[HSE06 ΔSCF on r²SCAN+rVV10 geometries] α-cristobalite SiO2(101) with 4.9 single silanols per nm², C atom (in C4H11O2Si; bonded to 3 H and O) of the adsorbed product of the step O-Si(nPr)(OMe)2* + H2O → O-Si(nPr)(OH)(OMe)* + MeOH (earlier: Si(nPr)(OMe)3 binds at O-H and loses OMe as MeOH), coverage 0.61 per nm² (remark: not checked against measurements; the product may have lower forms): core-level C 1s binding-energy shift (relative to C bonded to 3 H and O in gaseous Si(nPr)(OMe)3, a mean over 3 such atoms) = -0.08 eV
[PBEsol ΔSCF on r²SCAN+rVV10 geometries] β-Si3N4(0001) (6.0 NH2/nm², 6.0 NH/nm²), C atom (in a molecule with no bond to the surface; bonded to 2 H, C and Si) of intact adsorbed (3-aminopropyl)triethoxysilane, coverage 0.67 per nm² (remark: not checked against measurements): core-level C 1s binding-energy shift (relative to C bonded to 2 H, C and Si in gaseous APTES) = -0.72 eV